Calculations on N replacing O (NO) (next to 2 Hf) in Ba2HfZrO6 (P4/mmm) (1 of 18 replaced) with PBE0@PBE (remark: doubtful) yield a calculated widest DOS gap near the Fermi level EF of 2.645 eV.

Calculations on MgSn2Br6 (P-31m) with DFT-LDA (remark: doubtful) yield an average high-frequency dielectric constant of 5.787 and a long-wavelength index of refraction (isotropic average) of 2.405.

Calculations on a neutral Te vacancy (VTe) (site 2 of 2) in a sheet of As2Te3 (30 atoms per supercell) with HSE06@PBE yield an ionisation energy of 5.31 eV.

Calculations on the cubic BAs(110) surface (F-43m) (thickness t = 15.3 Å) with HSE yield an ionisation energy of 5.51 eV.

With GGA-PBE, we obtain for NaFeAs (P4/nmm) (remark: doubtful) a near-Fermi-level density of states (DOS, window half-width ≈ 0.4 eV) of 0.611 states/eV per atom.

With GGA-PBE, we obtain for a (010) thin film of FeSb2 (~13 Å thick, outermost Sb replaced by Sn) a magnetic moment of 0.34 μ_B/atom.

Calculations on Zn substituting for Al in Ga4Al2P5N (C2) (1 in 6) with PET-OMAD-S (machine-learned potential) yield a substitutional energy of 1.40 eV.

With GGA-PBE, we obtain for the Sr2SeS(110) surface (P4/mmm) (thickness t = 12.4 Å) an ionisation energy of 4.59 eV.